DFT results

An O atom (bonded to 2 In and 2 Zn at 1.91 to 2.22 Å) in In-Ga-Zn oxide (amorphous, 2:1:2 metal atomic ratio) (defect-free, quenched sample 3) was studied in LAK on r2SCAN geometries (remark: such values missed their lab check; a learned potential made the glass), where its quadrupole coupling C_Q of ¹⁷O equals 2.25 MHz.